Relaxed structures from a DFT study of the etch step *Al + *OH + HF(g) + H2O(g) → *Al-F + H2O(g) + H2O(g) (HF turning OH into H2O, with H2O as the proton's relay) on hydroxylated α-Al2O3(0001), with 15.3 bridging OH per nm²

They can include metastable forms and reference structures, such as a clean host or a free molecule. Learned potentials proposed many of the starting structures, and made any amorphous part.

A slab (Al49FH24O85), relaxed in r2SCAN+rVV10 with the first 35 atoms held:
159
Lattice="12.5758 0 0 -6.2879 10.891 0 0 0 22.5" pbc="T T F"
Al 0.001 0 6
Al 8.085 1.556 6
Al 3.594 3.112 6
Al -0.897 4.668 6
Al 7.187 6.224 6
Al 2.696 7.78 6
Al -1.796 9.335 6
O 11.002 0.59 6.137
O 1.299 1.069 6.137
O 3.871 1.453 6.137
O 6.511 2.146 6.137
O 9.383 2.625 6.137
O -0.621 3.009 6.137
O 2.019 3.702 6.137
O 4.892 4.181 6.137
O 7.464 4.565 6.137
O -2.472 5.258 6.137
O 0.401 5.737 6.137
O 2.972 6.121 6.137
O 5.612 6.814 6.137
O -4.091 7.293 6.137
O -1.519 7.677 6.137
O 1.121 8.369 6.137
O 3.994 8.848 6.137
O 6.565 9.233 6.137
O -3.37 9.925 6.137
O -0.498 10.404 6.137
O 2.074 10.789 6.137
Al 5.391 1.038 7.002
Al 0.899 2.594 7.002
Al 8.984 4.149 7.002
Al 4.492 5.705 7.002
Al 0.001 7.261 7.002
Al -4.491 8.817 7.002
Al 3.594 10.373 7.002
Al 2.697 0.519 7.281
Al 10.779 2.076 7.28
Al 6.288 3.631 7.281
Al 1.798 5.187 7.281
Al -2.694 6.743 7.281
Al 5.391 8.298 7.28
Al 0.898 9.854 7.281
O 4.276 0.065 8.279
O 6.79 0.558 8.277
O 9.598 0.933 8.281
O -0.219 1.621 8.28
O 2.296 2.115 8.277
O 5.105 2.488 8.28
O 7.868 3.178 8.28
O 10.382 3.671 8.278
O 0.614 4.044 8.278
O 3.377 4.733 8.281
O 5.89 5.226 8.278
O 8.699 5.6 8.279
O -1.114 6.289 8.28
O 1.4 6.783 8.279
O 4.208 7.158 8.279
O 6.97 7.844 8.28
O -3.092 8.338 8.277
O -0.282 8.712 8.279
O 2.48 9.401 8.283
O 4.992 9.896 8.279
O -4.774 10.267 8.275
Al 0.005 -0.001 9.142
Al 8.083 1.555 9.148
Al -0.897 4.668 9.15
Al 3.594 3.11 9.157
Al 7.187 6.222 9.151
Al 2.697 7.777 9.152
Al -1.795 9.334 9.152
Al 5.383 1.038 9.614
Al 0.899 2.594 9.609
Al 8.979 4.155 9.61
Al 4.489 5.702 9.612
Al -0.001 7.263 9.613
Al -4.488 8.815 9.61
Al 3.59 10.374 9.612
O 8.365 0.122 10.47
O 11.181 0.476 10.485
O 1.109 0.958 10.457
O 3.863 1.676 10.466
O 6.695 2.033 10.466
O 9.197 2.523 10.463
O -0.623 3.23 10.465
O 2.202 3.591 10.465
O 4.704 4.074 10.468
O 7.46 4.787 10.464
O -2.287 5.146 10.466
O 0.216 5.631 10.466
O 2.973 6.346 10.464
O 5.795 6.7 10.467
O 8.298 7.185 10.465
O -1.519 7.899 10.463
O 1.307 8.259 10.471
O 3.809 8.748 10.47
O 6.56 9.451 10.455
O -3.186 9.813 10.462
O -0.68 10.299 10.463
Al 2.698 0.512 11.406
Al 10.772 2.082 11.375
Al 6.285 3.628 11.391
Al 1.803 5.184 11.388
Al -2.692 6.742 11.392
Al 5.389 8.293 11.38
Al 0.898 9.853 11.392
Al 8.061 1.575 11.716
Al 3.568 3.122 11.734
Al -0.915 4.696 11.72
Al 7.165 6.241 11.723
Al 2.673 7.799 11.725
Al -1.818 9.358 11.722
Al 6.288 10.889 11.699
O 6.945 0.444 12.612
O 9.606 1.128 12.603
O -0.386 1.556 12.601
O 2.419 2.004 12.588
H 0.38 2.166 12.595
O 5.114 2.651 12.564
O 7.664 3.097 12.625
O -2.043 3.56 12.603
H 8.405 3.726 12.638
O 0.621 4.21 12.568
O 3.17 4.65 12.628
O 6.035 5.113 12.606
O 8.704 5.765 12.569
O -1.323 6.209 12.629
O 1.55 6.665 12.609
O 4.218 7.333 12.568
O 6.768 7.77 12.621
O -2.951 8.225 12.597
H 7.529 8.377 12.639
O -0.277 8.88 12.57
O 2.274 9.32 12.634
O 5.172 9.786 12.646
O -4.766 10.439 12.568
O -2.218 10.874 12.619
H 4.808 0.612 12.659
H 3.929 5.257 12.652
H -0.577 6.831 12.661
H 3.026 9.934 12.667
H 7.337 0.16 13.441
H 6.407 4.832 13.446
H 1.935 6.383 13.442
H 5.664 9.425 13.391
H 9.654 1.533 13.471
H 2.625 1.746 13.491
H 5.278 2.86 13.483
H -1.707 3.35 13.477
H 0.792 4.458 13.477
H 8.872 6.02 13.476
H 4.382 7.589 13.475
H -2.601 7.976 13.455
H -0.127 9.148 13.476
H -4.607 10.683 13.488
H 11.838 1.247 14.058
H 11.211 0.286 15.133
O 11.739 1.087 15.059
F 1.589 0.621 15.2
H 0.624 0.8 15.252

A slab (Al49FH24O85), relaxed in r2SCAN+rVV10 with the first 35 atoms held:
159
Lattice="12.5758 0 0 -6.2879 10.891 0 0 0 22.5" pbc="T T F"
Al 0.001 0 6
Al 8.085 1.556 6
Al 3.594 3.112 6
Al -0.897 4.668 6
Al 7.187 6.224 6
Al 2.696 7.78 6
Al -1.796 9.335 6
O 11.002 0.59 6.137
O 1.299 1.069 6.137
O 3.871 1.453 6.137
O 6.511 2.146 6.137
O 9.383 2.625 6.137
O -0.621 3.009 6.137
O 2.019 3.702 6.137
O 4.892 4.181 6.137
O 7.464 4.565 6.137
O -2.472 5.258 6.137
O 0.401 5.737 6.137
O 2.972 6.121 6.137
O 5.612 6.814 6.137
O -4.091 7.293 6.137
O -1.519 7.677 6.137
O 1.121 8.369 6.137
O 3.994 8.848 6.137
O 6.565 9.233 6.137
O -3.37 9.925 6.137
O -0.498 10.404 6.137
O 2.074 10.789 6.137
Al 5.391 1.038 7.002
Al 0.899 2.594 7.002
Al 8.984 4.149 7.002
Al 4.492 5.705 7.002
Al 0.001 7.261 7.002
Al -4.491 8.817 7.002
Al 3.594 10.373 7.002
Al 2.695 0.52 7.282
Al 10.781 2.075 7.281
Al 6.288 3.63 7.281
Al 1.797 5.186 7.282
Al -2.693 6.743 7.28
Al 5.39 8.3 7.28
Al 0.898 9.855 7.281
O 4.275 0.066 8.279
O 6.788 0.56 8.277
O 9.596 0.934 8.277
O -0.215 1.622 8.279
O 2.298 2.115 8.279
O 5.106 2.49 8.28
O 7.868 3.178 8.281
O 10.382 3.671 8.278
O 0.616 4.045 8.278
O 3.378 4.733 8.283
O 5.891 5.228 8.281
O 8.7 5.601 8.279
O -1.113 6.288 8.28
O 1.4 6.782 8.278
O 4.21 7.156 8.281
O 6.969 7.843 8.281
O -3.093 8.337 8.277
O -0.284 8.711 8.278
O 2.478 9.401 8.279
O 4.992 9.894 8.276
O -4.777 10.266 8.279
Al 7.189 6.223 9.144
Al 2.695 7.779 9.149
Al -1.796 9.334 9.15
Al -0.001 0.001 9.153
Al 8.084 1.554 9.15
Al 3.593 3.109 9.156
Al -0.894 4.665 9.151
Al 5.383 1.038 9.613
Al 0.898 2.591 9.614
Al 8.985 4.148 9.609
Al 4.489 5.705 9.613
Al -0.001 7.261 9.611
Al -4.494 8.821 9.609
Al 3.591 10.377 9.609
O 8.36 0.121 10.463
O 11.187 0.481 10.459
O 1.112 0.959 10.465
O 3.867 1.677 10.467
O 6.694 2.033 10.467
O 9.196 2.52 10.466
O -0.621 3.233 10.462
O 2.205 3.591 10.469
O 4.707 4.078 10.471
O 7.461 4.786 10.461
O -2.286 5.145 10.465
O 0.216 5.632 10.466
O 2.975 6.345 10.469
O 5.796 6.702 10.484
O 8.297 7.186 10.467
O -1.52 7.899 10.461
O 1.305 8.255 10.466
O 3.803 8.742 10.458
O 6.556 9.447 10.462
O -3.185 9.813 10.462
O -0.682 10.298 10.462
Al 2.693 0.513 11.407
Al 10.783 2.071 11.384
Al 6.285 3.625 11.384
Al 1.799 5.184 11.391
Al -2.684 6.742 11.384
Al 5.376 8.307 11.377
Al 0.898 9.85 11.386
Al -0.013 0.022 11.728
Al 8.062 1.573 11.721
Al 3.569 3.126 11.732
Al -0.918 4.687 11.723
Al 7.179 6.223 11.706
Al 2.673 7.798 11.719
Al -1.818 9.359 11.719
O 6.937 0.443 12.608
O 9.602 1.101 12.569
O -0.429 1.542 12.624
O 2.435 2.001 12.603
O 5.117 2.662 12.568
O 7.665 3.1 12.626
O -2.044 3.556 12.611
H 8.429 3.702 12.637
O 0.622 4.214 12.568
O 3.171 4.652 12.633
O 6.06 5.121 12.633
O 8.717 5.761 12.559
O -1.322 6.209 12.626
O 1.553 6.668 12.611
O 4.221 7.346 12.591
O 6.815 7.776 12.62
O -2.954 8.227 12.594
H 7.569 8.401 12.573
O -0.279 8.876 12.566
O 2.274 9.322 12.621
O 5.125 9.787 12.573
H 3.02 9.947 12.625
O -4.766 10.431 12.554
O -2.215 10.875 12.623
H 4.822 0.601 12.653
H 0.333 2.144 12.659
H 3.924 5.266 12.665
H -0.573 6.828 12.656
H 7.324 0.16 13.439
H -1.642 3.263 13.432
H 6.496 4.776 13.416
H 1.942 6.384 13.442
H 9.767 1.368 13.473
H 2.742 1.706 13.464
H 5.276 2.894 13.482
H 0.791 4.456 13.478
H 8.928 5.973 13.467
H 4.314 7.686 13.484
H -2.604 7.981 13.453
H -0.121 9.137 13.473
H 5.296 9.635 13.505
H -4.623 10.519 13.503
H 6.378 7.904 14.053
O 6.035 8.247 14.96
H 7.044 9.363 15.285
F -4.889 10.086 15.36
H 6.031 7.516 15.582

A slab (Al49FH24O85), relaxed in r2SCAN+rVV10 with the first 35 atoms held:
159
Lattice="12.5758 0 0 -6.2879 10.891 0 0 0 22.5" pbc="T T F"
Al 0.001 0 6
Al 8.085 1.556 6
Al 3.594 3.112 6
Al -0.897 4.668 6
Al 7.187 6.224 6
Al 2.696 7.78 6
Al -1.796 9.335 6
O 11.002 0.59 6.137
O 1.299 1.069 6.137
O 3.871 1.453 6.137
O 6.511 2.146 6.137
O 9.383 2.625 6.137
O -0.621 3.009 6.137
O 2.019 3.702 6.137
O 4.892 4.181 6.137
O 7.464 4.565 6.137
O -2.472 5.258 6.137
O 0.401 5.737 6.137
O 2.972 6.121 6.137
O 5.612 6.814 6.137
O -4.091 7.293 6.137
O -1.519 7.677 6.137
O 1.121 8.369 6.137
O 3.994 8.848 6.137
O 6.565 9.233 6.137
O -3.37 9.925 6.137
O -0.498 10.404 6.137
O 2.074 10.789 6.137
Al 5.391 1.038 7.002
Al 0.899 2.594 7.002
Al 8.984 4.149 7.002
Al 4.492 5.705 7.002
Al 0.001 7.261 7.002
Al -4.491 8.817 7.002
Al 3.594 10.373 7.002
Al 2.697 0.519 7.281
Al 10.779 2.076 7.28
Al 6.288 3.631 7.281
Al 1.798 5.187 7.281
Al -2.694 6.743 7.28
Al 5.391 8.297 7.28
Al 0.898 9.854 7.281
O 4.276 0.065 8.279
O 6.79 0.558 8.277
O 9.598 0.933 8.281
O -0.219 1.621 8.28
O 2.296 2.115 8.277
O 5.105 2.488 8.28
O 7.869 3.177 8.28
O 10.382 3.671 8.278
O 0.614 4.044 8.279
O 3.377 4.733 8.281
O 5.89 5.226 8.278
O 8.699 5.6 8.279
O -1.114 6.289 8.28
O 1.4 6.783 8.279
O 4.208 7.158 8.279
O 6.97 7.844 8.279
O -3.092 8.338 8.277
O -0.283 8.712 8.278
O 2.48 9.401 8.283
O 4.992 9.897 8.279
O -4.774 10.267 8.275
Al 0.005 -0.001 9.142
Al 8.083 1.555 9.148
Al -0.897 4.668 9.15
Al 3.594 3.11 9.157
Al 7.187 6.222 9.151
Al 2.697 7.777 9.152
Al -1.795 9.334 9.152
Al 5.383 1.038 9.615
Al 0.899 2.594 9.61
Al 8.979 4.154 9.61
Al 4.488 5.702 9.612
Al -0.002 7.263 9.613
Al -4.488 8.815 9.61
Al 3.59 10.374 9.612
O 8.365 0.122 10.47
O 11.181 0.476 10.485
O 1.109 0.958 10.457
O 3.864 1.676 10.466
O 6.695 2.033 10.465
O 9.197 2.523 10.464
O -0.623 3.23 10.466
O 2.202 3.591 10.465
O 4.704 4.074 10.468
O 7.46 4.787 10.464
O -2.287 5.146 10.466
O 0.216 5.631 10.466
O 2.973 6.346 10.464
O 5.795 6.7 10.466
O 8.298 7.185 10.464
O -1.52 7.899 10.463
O 1.307 8.258 10.47
O 3.809 8.748 10.47
O 6.56 9.451 10.455
O -3.185 9.812 10.462
O -0.68 10.298 10.463
Al 2.698 0.512 11.406
Al 10.772 2.082 11.375
Al 6.285 3.628 11.392
Al 1.803 5.184 11.388
Al -2.693 6.742 11.391
Al 5.39 8.293 11.38
Al 0.898 9.853 11.392
Al 8.061 1.575 11.716
Al 3.567 3.122 11.734
Al -0.915 4.695 11.72
Al 7.164 6.241 11.722
Al 2.673 7.8 11.725
Al -1.818 9.357 11.722
Al -6.287 10.889 11.699
O 6.941 0.445 12.609
O 9.606 1.126 12.603
O -0.387 1.556 12.603
O 2.42 2.003 12.59
H 0.378 2.166 12.601
O 5.114 2.652 12.564
O 7.664 3.097 12.625
O -2.043 3.56 12.603
H 8.406 3.725 12.639
O 0.621 4.211 12.569
O 3.17 4.651 12.627
O 6.035 5.113 12.606
O 8.704 5.765 12.569
O -1.323 6.209 12.629
O 1.551 6.666 12.609
O 4.219 7.333 12.569
O 6.769 7.77 12.621
O -2.951 8.225 12.596
H 7.531 8.376 12.637
O -0.277 8.878 12.569
O 2.274 9.321 12.634
O 5.176 9.785 12.648
O -4.765 10.44 12.566
O -2.218 10.875 12.619
H 4.811 0.61 12.657
H 3.928 5.258 12.653
H -0.576 6.831 12.659
H 3.022 9.938 12.666
H 7.323 0.167 13.445
H 6.405 4.835 13.447
H 1.936 6.383 13.442
H 5.674 9.421 13.387
H 9.654 1.527 13.473
H 2.636 1.741 13.489
H 5.276 2.863 13.483
H -1.707 3.349 13.476
H 0.792 4.462 13.476
H 8.872 6.02 13.476
H 4.38 7.595 13.474
H -2.603 7.977 13.455
H -0.123 9.137 13.477
H -4.61 10.676 13.489
H 11.827 1.221 14.057
O 11.713 1.028 15.049
H 11.179 0.228 15.085
F 1.559 0.553 15.214
H 0.592 0.732 15.255

A slab (Al49FH20O83), relaxed in r2SCAN+rVV10 with the first 35 atoms held:
153
Lattice="12.5758 0 0 -6.2879 10.891 0 0 0 22.5" pbc="T T F"
Al 0.001 0 6
Al 8.085 1.556 6
Al 3.594 3.112 6
Al -0.897 4.668 6
Al 7.187 6.224 6
Al 2.696 7.78 6
Al -1.796 9.335 6
O 11.002 0.59 6.137
O 1.299 1.069 6.137
O 3.871 1.453 6.137
O 6.511 2.146 6.137
O 9.383 2.625 6.137
O -0.621 3.009 6.137
O 2.019 3.702 6.137
O 4.892 4.181 6.137
O 7.464 4.565 6.137
O -2.472 5.258 6.137
O 0.401 5.737 6.137
O 2.972 6.121 6.137
O 5.612 6.814 6.137
O -4.091 7.293 6.137
O -1.519 7.677 6.137
O 1.121 8.369 6.137
O 3.994 8.848 6.137
O 6.565 9.233 6.137
O -3.37 9.925 6.137
O -0.498 10.404 6.137
O 2.074 10.789 6.137
Al 5.391 1.038 7.002
Al 0.899 2.594 7.002
Al 8.984 4.149 7.002
Al 4.492 5.705 7.002
Al 0.001 7.261 7.002
Al -4.491 8.817 7.002
Al 3.594 10.373 7.002
Al 2.678 0.517 7.294
Al 10.796 2.062 7.29
Al 6.288 3.625 7.276
Al 1.797 5.182 7.278
Al -2.69 6.743 7.275
Al 5.393 8.32 7.284
Al 0.897 9.856 7.272
O 9.564 0.94 8.249
O 2.321 2.141 8.245
O 6.98 7.814 8.249
O 4.276 0.068 8.285
O 6.781 0.559 8.275
O -0.213 1.632 8.289
O 5.115 2.496 8.284
O 7.871 3.179 8.283
O 10.382 3.674 8.294
O 0.619 4.057 8.282
O 3.387 4.741 8.287
O 5.892 5.228 8.293
O 8.71 5.597 8.286
O -1.118 6.285 8.29
O 1.394 6.779 8.277
O 4.219 7.155 8.303
O -3.089 8.321 8.291
O -0.288 8.708 8.281
O 2.46 9.397 8.27
O 4.983 9.889 8.285
O -4.771 10.256 8.287
Al 8.074 1.551 9.138
Al 7.201 6.227 9.09
Al 2.677 7.779 9.135
Al 3.593 3.108 9.15
Al -0.884 4.663 9.158
Al -1.799 9.338 9.151
Al 0.011 0.01 9.368
Al 5.374 1.037 9.606
Al 0.905 2.584 9.599
Al 9.014 4.117 9.604
Al 4.485 5.702 9.614
Al -0.015 7.26 9.612
Al -4.482 8.832 9.594
Al 3.586 10.404 9.564
O 11.114 0.464 10.412
O 1.173 1.021 10.408
O 7.467 4.727 10.445
O 3.756 8.758 10.437
O 6.603 9.35 10.41
O 8.346 0.104 10.457
O 3.879 1.7 10.466
O 6.695 2.018 10.47
O 9.206 2.497 10.48
O -0.625 3.234 10.485
O 2.211 3.611 10.464
O 4.724 4.095 10.489
O -2.317 5.154 10.506
O 0.202 5.634 10.475
O 2.971 6.348 10.464
O 5.843 6.719 10.521
O 8.283 7.181 10.517
O -1.522 7.911 10.476
O 1.297 8.243 10.475
O -3.18 9.816 10.472
O -0.673 10.298 10.454
Al 5.34 8.416 11.165
Al 10.858 1.96 11.34
Al 2.611 0.531 11.364
Al 6.282 3.576 11.384
Al 1.791 5.184 11.386
Al -2.679 6.796 11.415
Al 0.892 9.834 11.376
Al 7.236 6.084 11.597
Al 8.092 1.533 11.697
Al 3.555 3.119 11.728
Al -0.941 4.679 11.728
Al 2.683 7.788 11.716
Al -1.798 9.413 11.719
O 4.299 7.333 12.485
O 4.098 0.043 12.589
O 6.955 0.431 12.596
H 4.839 0.668 12.589
O 9.643 1.042 12.599
O 2.422 2.006 12.618
H 0.401 2.173 12.584
O 5.121 2.696 12.587
O 7.692 3.065 12.629
H 8.544 3.528 12.595
O 10.485 3.561 12.64
O 0.609 4.227 12.57
O 3.169 4.654 12.632
H 3.928 5.258 12.614
O -1.344 6.219 12.632
O 1.575 6.677 12.625
O -2.972 8.327 12.605
O -0.275 8.881 12.57
O 2.307 9.322 12.626
H 2.928 10.069 12.579
O -0.381 1.595 12.687
O 6.105 5.173 12.654
O 8.656 6.006 12.67
H -0.59 6.83 12.682
O 5.372 9.52 12.71
O -4.641 10.443 12.705
H -4.233 9.565 12.827
H 9.008 5.26 13.16
H 4.632 9.329 13.292
Al -6.218 10.884 13.254
H 2.791 1.619 13.418
H 4.508 7.337 13.418
H 7.281 0.177 13.462
H 9.723 1.409 13.483
H 5.252 2.939 13.503
H -1.67 3.27 13.455
H 0.795 4.408 13.49
H 6.536 4.857 13.452
H 1.94 6.368 13.457
H -2.714 7.994 13.468
H -0.126 9.147 13.477
F 6.126 10.863 14.913
